{"formula": "monoclinic LaY2ZrN4", "sg": "#10", "xc": "r2SCAN meta-GGA", "free-carrier plasma energy without interband screening [eV]": 4.51, "lowest of the three principal unscreened plasma energies [eV]": 4.33, "energy of the lowest plasmon mode [eV]": 1.60, "onset of interband transitions [eV]": 0.83, "spectral width of the transmission window above the plasmon [eV]": 0.44, "total solar absorptance of an opaque surface [%]": 57}
{"formula": "rhombohedral AgAu4Zn2Al", "sg": "#166", "xc": "r2SCAN meta-GGA", "free-carrier plasma energy without interband screening [eV]": 8.50, "lowest of the three principal unscreened plasma energies [eV]": 7.88, "plasmonic quality factor −ε1/ε2 at 633 nm": 0.94, "total solar absorptance of an opaque surface [%]": 20, "visible transmittance T_vis at a film thickness of 10 nm [%]": 24, "hyperbolic spectral bandwidth Δ(ħω) [eV]": 0.00}
{"formula": "orthorhombic CaPtZnGa2", "sg": "#44", "xc": "r2SCAN meta-GGA", "free-carrier plasma energy without interband screening [eV]": 6.05, "lowest of the three principal unscreened plasma energies [eV]": 5.75, "energy of the lowest plasmon mode [eV]": 12.96, "plasmonic quality factor −ε1/ε2 at 633 nm": 0.59, "total solar absorptance of an opaque surface [%]": 31, "visible transmittance T_vis at a film thickness of 10 nm [%]": 25}
{"formula": "orthorhombic InSn3", "sg": "#71", "xc": "r2SCAN meta-GGA", "free-carrier plasma energy without interband screening [eV]": 8.76, "lowest of the three principal unscreened plasma energies [eV]": 8.17, "energy of the lowest plasmon mode [eV]": 12.99, "plasmonic quality factor −ε1/ε2 at 633 nm": 1.2, "total solar absorptance of an opaque surface [%]": 15, "visible transmittance T_vis at a film thickness of 10 nm [%]": 10}
{"formula": "LaAu10Bi", "sg": "Pmmm", "xc": "r2SCAN meta-GGA", "free-carrier plasma energy without interband screening [eV]": 4.04, "lowest of the three principal unscreened plasma energies [eV]": 3.31, "energy of the lowest plasmon mode [eV]": 10.49, "plasmonic quality factor −ε1/ε2 at 633 nm": 0.41, "total solar absorptance of an opaque surface [%]": 37, "visible transmittance T_vis at a film thickness of 10 nm [%]": 29}
{"formula": "V6NiIr", "sg": "Pm-3", "xc": "r2SCAN meta-GGA", "free-carrier plasma energy without interband screening [eV]": 2.85, "energy of the lowest plasmon mode [eV]": 11.39, "plasmonic quality factor −ε1/ε2 at 633 nm": 0.27, "total solar absorptance of an opaque surface [%]": 33, "visible transmittance T_vis at a film thickness of 10 nm [%]": 13, "mean imaginary part of the interband dielectric function from 800 to 2500 nm": 70}
{"formula": "orthorhombic Y6Mg5In", "sg": "#65", "xc": "r2SCAN meta-GGA", "free-carrier plasma energy without interband screening [eV]": 3.02, "lowest of the three principal unscreened plasma energies [eV]": 2.79, "energy of the lowest plasmon mode [eV]": 11.69, "plasmonic quality factor −ε1/ε2 at 633 nm": 0.08, "total solar absorptance of an opaque surface [%]": 46, "visible transmittance T_vis at a film thickness of 10 nm [%]": 28}
{"formula": "Rh6Ir2Pt", "sg": "C2/m", "xc": "r2SCAN meta-GGA", "free-carrier plasma energy without interband screening [eV]": 7.66, "lowest of the three principal unscreened plasma energies [eV]": 7.49, "energy of the lowest plasmon mode [eV]": 8.82, "plasmonic quality factor −ε1/ε2 at 633 nm": 1.1, "total solar absorptance of an opaque surface [%]": 17, "visible transmittance T_vis at a film thickness of 10 nm [%]": 10}
{"formula": "cubic ScCuAgGa", "sg": "#216", "xc": "r2SCAN meta-GGA", "free-carrier plasma energy without interband screening [eV]": 4.94, "energy of the lowest plasmon mode [eV]": 13.37, "total solar absorptance of an opaque surface [%]": 46, "visible transmittance T_vis at a film thickness of 10 nm [%]": 25, "mean imaginary part of the interband dielectric function from 800 to 2500 nm": 17}
{"formula": "tetragonal CoNi", "sg": "#129", "xc": "r2SCAN meta-GGA", "free-carrier plasma energy without interband screening [eV]": 7.19, "lowest of the three principal unscreened plasma energies [eV]": 6.90, "energy of the lowest plasmon mode [eV]": 11.66, "plasmonic quality factor −ε1/ε2 at 633 nm": 0.50, "total solar absorptance of an opaque surface [%]": 27, "visible transmittance T_vis at a film thickness of 10 nm [%]": 19}
{"formula": "tetragonal SrCuBiSb", "sg": "#129", "xc": "r²SCAN+rVV10", "free-carrier plasma energy without interband screening [eV]": 5.20, "lowest of the three principal unscreened plasma energies [eV]": 1.97, "energy of the lowest plasmon mode [eV]": 2.44, "spectral width of the transmission window above the plasmon [eV]": 0.00, "plasmonic quality factor −ε1/ε2 at 633 nm": 0.27, "total solar absorptance of an opaque surface [%]": 40}
{"formula": "monoclinic CaLa2RuC4", "sg": "#12", "xc": "r2SCAN meta-GGA", "free-carrier plasma energy without interband screening [eV]": 2.79, "lowest of the three principal unscreened plasma energies [eV]": 2.05, "energy of the lowest plasmon mode [eV]": 10.69, "plasmonic quality factor −ε1/ε2 at 633 nm": 0.04, "total solar absorptance of an opaque surface [%]": 53, "visible transmittance T_vis at a film thickness of 10 nm [%]": 40}
{"formula": "orthorhombic ScPdAg2", "sg": "#59", "xc": "r2SCAN meta-GGA", "free-carrier plasma energy without interband screening [eV]": 4.68, "lowest of the three principal unscreened plasma energies [eV]": 3.84, "energy of the lowest plasmon mode [eV]": 9.64, "total solar absorptance of an opaque surface [%]": 45, "visible transmittance T_vis at a film thickness of 10 nm [%]": 30, "hyperbolic spectral bandwidth Δ(ħω) [eV]": 0.00}
{"formula": "AgSbTe2", "sg": "R-3m", "xc": "r²SCAN+rVV10", "free-carrier plasma energy without interband screening [eV]": 2.78, "energy of the lowest plasmon mode [eV]": 6.53, "onset of interband transitions [eV]": 0.73, "total solar absorptance of an opaque surface [%]": 33, "visible transmittance T_vis at a film thickness of 10 nm [%]": 5, "hyperbolic spectral bandwidth Δ(ħω) [eV]": 0.00}
{"formula": "cubic CaYB12", "sg": "#225", "xc": "r2SCAN meta-GGA", "free-carrier plasma energy without interband screening [eV]": 4.10, "energy of the lowest plasmon mode [eV]": 1.55, "onset of interband transitions [eV]": 0.38, "spectral width of the transmission window above the plasmon [eV]": 0.73, "total solar absorptance of an opaque surface [%]": 59, "visible transmittance T_vis at a film thickness of 10 nm [%]": 79}
{"formula": "cubic MgRhCuAg", "sg": "#216", "xc": "r2SCAN meta-GGA", "free-carrier plasma energy without interband screening [eV]": 5.23, "plasmonic quality factor −ε1/ε2 at 633 nm": 0.48, "total solar absorptance of an opaque surface [%]": 38, "visible transmittance T_vis at a film thickness of 10 nm [%]": 32, "mean imaginary part of the interband dielectric function from 800 to 2500 nm": 29}
{"formula": "orthorhombic ScPd2In3", "sg": "#26", "xc": "r2SCAN meta-GGA", "free-carrier plasma energy without interband screening [eV]": 3.61, "lowest of the three principal unscreened plasma energies [eV]": 2.03, "energy of the lowest plasmon mode [eV]": 12.13, "plasmonic quality factor −ε1/ε2 at 633 nm": 0.34, "total solar absorptance of an opaque surface [%]": 35, "visible transmittance T_vis at a film thickness of 10 nm [%]": 19}
{"formula": "orthorhombic ordered Hf0.5Ti0.5Si2", "sg": "#38", "xc": "r2SCAN meta-GGA", "free-carrier plasma energy without interband screening [eV]": 2.91, "lowest of the three principal unscreened plasma energies [eV]": 1.99, "energy of the lowest plasmon mode [eV]": 19.02, "total solar absorptance of an opaque surface [%]": 46, "visible transmittance T_vis at a film thickness of 10 nm [%]": 18, "hyperbolic spectral bandwidth Δ(ħω) [eV]": 0.00}
{"formula": "ZrSi2-type LuGe2", "xc": "r2SCAN meta-GGA", "free-carrier plasma energy without interband screening [eV]": 5.78, "lowest of the three principal unscreened plasma energies [eV]": 3.95, "energy of the lowest plasmon mode [eV]": 16.43, "plasmonic quality factor −ε1/ε2 at 633 nm": 0.41, "total solar absorptance of an opaque surface [%]": 37, "visible transmittance T_vis at a film thickness of 10 nm [%]": 31}
{"formula": "tetragonal Ca9In4N", "sg": "#87", "xc": "r2SCAN meta-GGA", "free-carrier plasma energy without interband screening [eV]": 2.23, "lowest of the three principal unscreened plasma energies [eV]": 2.12, "energy of the lowest plasmon mode [eV]": 10.46, "plasmonic quality factor −ε1/ε2 at 633 nm": 0.59, "total solar absorptance of an opaque surface [%]": 45, "visible transmittance T_vis at a film thickness of 10 nm [%]": 47}
{"formula": "tetragonal Ce3Ga4Cl", "sg": "#140", "xc": "r2SCAN meta-GGA", "free-carrier plasma energy without interband screening [eV]": 2.18, "lowest of the three principal unscreened plasma energies [eV]": 2.12, "energy of the lowest plasmon mode [eV]": 13.25, "total solar absorptance of an opaque surface [%]": 48, "visible transmittance T_vis at a film thickness of 10 nm [%]": 25, "hyperbolic spectral bandwidth Δ(ħω) [eV]": 0.00}
{"formula": "YTh3P4", "sg": "Pm-3m", "xc": "r2SCAN meta-GGA", "free-carrier plasma energy without interband screening [eV]": 5.11, "energy of the lowest plasmon mode [eV]": 1.61, "spectral width of the transmission window above the plasmon [eV]": 0.09, "total solar absorptance of an opaque surface [%]": 52, "visible transmittance T_vis at a film thickness of 10 nm [%]": 64, "mean imaginary part of the interband dielectric function from 800 to 2500 nm": 2.0}
{"formula": "monoclinic Cu2Ag2Zn3", "sg": "#12", "xc": "r2SCAN meta-GGA", "free-carrier plasma energy without interband screening [eV]": 8.69, "lowest of the three principal unscreened plasma energies [eV]": 8.01, "energy of the lowest plasmon mode [eV]": 10.05, "plasmonic quality factor −ε1/ε2 at 633 nm": 2.6, "total solar absorptance of an opaque surface [%]": 18, "visible transmittance T_vis at a film thickness of 10 nm [%]": 41}
{"formula": "Ca2ZnIn", "sg": "Fm-3m", "xc": "r2SCAN meta-GGA", "free-carrier plasma energy without interband screening [eV]": 5.46, "energy of the lowest plasmon mode [eV]": 10.66, "plasmonic quality factor −ε1/ε2 at 633 nm": 0.36, "total solar absorptance of an opaque surface [%]": 35, "visible transmittance T_vis at a film thickness of 10 nm [%]": 33, "mean imaginary part of the interband dielectric function from 800 to 2500 nm": 15}
{"formula": "Ti2Pd6Au", "sg": "C2/m", "xc": "r2SCAN meta-GGA", "free-carrier plasma energy without interband screening [eV]": 3.02, "lowest of the three principal unscreened plasma energies [eV]": 2.77, "energy of the lowest plasmon mode [eV]": 8.89, "total solar absorptance of an opaque surface [%]": 39, "visible transmittance T_vis at a film thickness of 10 nm [%]": 11, "hyperbolic spectral bandwidth Δ(ħω) [eV]": 0.00}
{"formula": "orthorhombic TiMn2B4", "sg": "#71", "xc": "r2SCAN meta-GGA", "free-carrier plasma energy without interband screening [eV]": 3.88, "lowest of the three principal unscreened plasma energies [eV]": 3.35, "energy of the lowest plasmon mode [eV]": 23.64, "total solar absorptance of an opaque surface [%]": 45, "visible transmittance T_vis at a film thickness of 10 nm [%]": 22, "hyperbolic spectral bandwidth Δ(ħω) [eV]": 0.00}
{"formula": "Mg6In2Sn", "sg": "P42/mnm", "xc": "r2SCAN meta-GGA", "free-carrier plasma energy without interband screening [eV]": 6.24, "lowest of the three principal unscreened plasma energies [eV]": 6.13, "energy of the lowest plasmon mode [eV]": 11.77, "plasmonic quality factor −ε1/ε2 at 633 nm": 1.7, "total solar absorptance of an opaque surface [%]": 15, "visible transmittance T_vis at a film thickness of 10 nm [%]": 16}
{"formula": "monoclinic Sc3Ru2Si4", "sg": "#12", "xc": "r2SCAN meta-GGA", "free-carrier plasma energy without interband screening [eV]": 2.93, "lowest of the three principal unscreened plasma energies [eV]": 2.13, "energy of the lowest plasmon mode [eV]": 17.92, "total solar absorptance of an opaque surface [%]": 48, "visible transmittance T_vis at a film thickness of 10 nm [%]": 26, "hyperbolic spectral bandwidth Δ(ħω) [eV]": 0.00}
{"formula": "BaNi2Sb2", "sg": "I4/mmm", "xc": "r2SCAN meta-GGA", "free-carrier plasma energy without interband screening [eV]": 4.07, "lowest of the three principal unscreened plasma energies [eV]": 3.87, "energy of the lowest plasmon mode [eV]": 12.18, "plasmonic quality factor −ε1/ε2 at 633 nm": 0.15, "total solar absorptance of an opaque surface [%]": 48, "visible transmittance T_vis at a film thickness of 10 nm [%]": 47}
{"formula": "orthorhombic Ag7Zn2GaSn2", "sg": "#65", "xc": "r2SCAN meta-GGA", "free-carrier plasma energy without interband screening [eV]": 6.74, "lowest of the three principal unscreened plasma energies [eV]": 6.02, "energy of the lowest plasmon mode [eV]": 10.23, "plasmonic quality factor −ε1/ε2 at 633 nm": 1.3, "total solar absorptance of an opaque surface [%]": 21, "visible transmittance T_vis at a film thickness of 10 nm [%]": 26}
{"formula": "monoclinic Ni2Ru4Pt3", "sg": "#12", "xc": "r2SCAN meta-GGA", "free-carrier plasma energy without interband screening [eV]": 4.08, "lowest of the three principal unscreened plasma energies [eV]": 3.11, "plasmonic quality factor −ε1/ε2 at 633 nm": 0.74, "total solar absorptance of an opaque surface [%]": 22, "visible transmittance T_vis at a film thickness of 10 nm [%]": 8, "hyperbolic spectral bandwidth Δ(ħω) [eV]": 0.00}
{"formula": "orthorhombic Cr2MnSi", "sg": "#71", "xc": "r2SCAN meta-GGA", "free-carrier plasma energy without interband screening [eV]": 3.07, "lowest of the three principal unscreened plasma energies [eV]": 1.56, "energy of the lowest plasmon mode [eV]": 21.90, "total solar absorptance of an opaque surface [%]": 44, "visible transmittance T_vis at a film thickness of 10 nm [%]": 13, "hyperbolic spectral bandwidth Δ(ħω) [eV]": 0.00}